DFT results

According to DFT (r2SCAN), an O atom (bonded to 1 In and 2 Ga at 1.86 to 2.21 Å) in amorphous InGaZnO_x (In/Ga/Zn molar ratio 3/2/1) (defect-free, quenched sample 4) (remark: such values missed their lab check; a learned potential made the glass) has an electric quadrupole coupling constant C_Q of the O-17 nucleus of 5.17 MHz and a quadrupolar asymmetry of 0.25.